Calculated properties

NaCl-type CaSe by BLYP (remark: of the electrons alone, at long wavelengths) -> refractive index 2.32, birefringence 0.000; vs experimental value: refractive index = 2.274 (B1, at 589 nm)
aragonite (CaCO3) by HSE06+D3 (remark: of the electrons alone, at long wavelengths) -> refractive index 1.64, birefringence 0.149; vs experimental value: refractive index = 1.63 (aragonite, at 589 nm, mean of principal indices), size of the birefringence = 0.155 (aragonite, at 589 nm, biaxial, gamma minus alpha)
cubic SrF2 (#225) by HSE06+D3 (remark: of the electrons alone, at long wavelengths) -> refractive index 1.45, birefringence 0.000; vs experimental value: refractive index = 1.442 (at 589 nm, 298 K)
tetragonal spinel LiZnNbO4 by B3LYP (remark: of the electrons alone, at long wavelengths) -> refractive index 1.98, birefringence 0.0434